Computed values

Within DFT-PBEsol, CdMg2S3 (space group Cm) is found to have a lattice parameter a of 7.030 Å, a unit cell dimension b of 4.060 Å, a unit-cell edge length c of 10.06 Å, a density of 3.060 g/cm^3, an average nearest-neighbor distance of 2.459 Å and an average distance between Mg and its 4 nearest neighbours of 2.453 Å. A Se_O center in rhombohedral NiSr₄O₆ (space group R3̄c, No. 167) (4.17% Se-doped) was studied in DFT-r2SCAN, where its lattice parameter a equals 9.711 Å, its unit-cell edge length c equals 12.01 Å, its average nearest-neighbor distance at the doped site equals 2.403 Å and its relative change in volume per atom equals 3.718 %. Within DFT-r2SCAN, hexagonal close-packed ruthenium is found to have a lattice parameter a of 2.706 Å and a unit-cell edge length c of 4.271 Å. In the lab, it shows a = 2.71, c = 4.28 Å (hcp, 298 K). Within DFT-r2SCAN, a Sb_Mg center (site 1 of 3) in monoclinic Mg₃K₂SiP₄ (space group C2, No. 5) (on 1 of 9 sublattice sites) is found to have a lattice parameter a of 5.968 Å, a unit cell dimension b of 13.86 Å, a unit-cell edge length c of 6.047 Å, an average bond length at the dopant site (4 nearest neighbors) of 2.639 Å and a relative change in volume per atom of 3.013 %. A Bi_Pt center in cubic Pt (platinum) (space group Fm3̄m, No. 225) (on 1 of 27 sublattice sites) was studied in DFT-r2SCAN, where its lattice parameter a equals 3.967 Å, its average bond length at the dopant site (12 nearest neighbors) equals 2.830 Å and its relative change in volume per atom equals 2.053 %. monoclinic Sr₄PSe₂ (space group P2₁/m, No. 11) was studied in DFT-r2SCAN, where its lattice parameter a equals 4.345 Å, its unit cell dimension b equals 14.66 Å and its unit-cell edge length c equals 7.511 Å. Within DFT-r2SCAN, Zr5Cu2Al (space group C2/m) is found to have a lattice parameter a of 6.122 Å, a unit cell dimension b of 6.123 Å and a unit-cell edge length c of 8.689 Å. Within DFT-r2SCAN, a Co_Si center (next to 4 Si) in orthorhombic GeSi₂ (space group Pmna, No. 53) (on 1 of 16 sublattice sites) is found to have a lattice parameter a of 3.899 Å, a unit cell dimension b of 11.59 Å, a unit-cell edge length c of 5.459 Å, an average bond length at the dopant site (4 nearest neighbors) of 2.221 Å and a relative change in volume per atom of -1.738 %.